Calculated properties

- tetragonal Nb<sub>3</sub>B<sub>2</sub>(100) surface in P4/mbm, tetragonal, 9.2 Å film: DFT-PBE density of states N(E) averaged over approximately E<sub>F</sub> ± 0.2 eV 0.501 states/eV per atom
- CsAlS2 in C2/c: SCAN hole conductivity effective mass (directional harmonic mean) 1.918 m₀
- Hf3ZrN4Cl4 in Cm, sheet, 2 layers: PBE+D3(BJ) CBM depth below vacuum 4.42 eV
- orthorhombic Ga<sub>2</sub>Al<sub>3</sub>Sb<sub>5</sub>(100) surface in Imm2, orthorhombic, 8.7 Å film: DFT-r2SCAN ionization potential (IP) 4.96 eV
- ferroelectric NaNO<sub>2</sub>(010) surface, 5.4 Å film: DFT (LDA) ionization potential (IP) 6.54 eV
- rhombohedral In<sub>2</sub>CS(11-20) surface in R3m, rhombohedral, 11.5 Å film: WC ionization potential (IP) 4.73 eV
- monoclinic TaNbAl<sub>6</sub> in C2/m, monoclinic: DFT-PBEsol density of states N(E) averaged over approximately E<sub>F</sub> ± 0.2 eV 0.140 states/eV per atom, isotropic shear modulus μ (Hill approximation) 110.2 GPa, isotropic Young's modulus in the Voigt–Reuss–Hill (VRH) scheme 260.6 GPa
- trigonal HfB<sub>2</sub> in P-3m1, trigonal, substitutional yttrium impurity at the hafnium site, 1 in 18: DFT-r2SCAN ΔE<sub>sub</sub> 1.32 eV
- FeNiB2 in I-4m2, neutral Fe vacancy, 32-atom cell: DFT-PBEsol mean radial displacement of the defect's first coordination shell (positive outward) -0.001 Å, largest host-atom relaxation distance 0.091 Å
- tetragonal Ag<sub>2</sub>CdO<sub>4</sub> in I4<sub>1</sub>/amd, tetragonal, neutral hydrogen interstitial, 28-atom cell, from the pure elements: PBEsol+D3(BJ) (remark: doubtful: it includes the strain energy of another functional's geometry) energy of formation -1.49 eV
- tetragonal Ni<sub>6</sub>GeSi in P4/mmm, tetragonal, neutral nickel vacancy (next to 8 Ni and 4 Si), 32-atom cell, from the pure elements: PET-OMat-S (machine-learned potential) energy of formation 1.46 eV
- cubic Si<sub>4</sub>GeC<sub>3</sub> in P-43m, cubic, substitutional arsenic impurity at the germanium site, 1 in 4: r2SCAN+rVV10 (remark: doubtful: it includes the strain energy of another functional's geometry) ΔE<sub>sub</sub> -1.55 eV